Calculated properties

formula	space group	case	theory	result
orthorhombic SrAu2Al5	Immm, orthorhombic	-	DFT-r2SCAN	plasma frequency along the a axis 5.7 eV; b-axis plasma energy 4.3 eV; ħω_p,c 4.6 eV
monoclinic LaAlTe2	Pm, monoclinic	at 300 K	r²SCAN+rVV10	κL 4.9 W/(m·K); isotopically pure κph 5.1 W/(m·K); lattice thermal conductivity of a polycrystal with 100 nm grains 3.5 W/(m·K); lattice thermal diffusivity 3.6 mm²/s; CV 1.36 MJ/(m³ K); anharmonic phonon linewidth as a percentage of phonon frequency (weighted by heat capacity) 1.2